DFT results

ZnO (zinc oxide) (No. 186), B4 phase, fixed isotropic pressure 4 GPa, shear plane (0001), shear direction [1-100], all other stresses relaxed, hydrostatic state as the reference for stress and strain
functional: r²SCAN
enthalpy per atom relative to the unsheared state at a shear strain of 21%: 51.6 meV per atom
enthalpy per atom relative to the unsheared state at a shear strain of 24.5%: 68.2 meV per atom
enthalpy per atom relative to the unsheared state at a shear strain of 28%: 86.1 meV per atom
enthalpy per atom relative to the unsheared state at a shear strain of 31.5%: 104.4 meV per atom
enthalpy per atom relative to the unsheared state at a shear strain of 35%: 122.4 meV per atom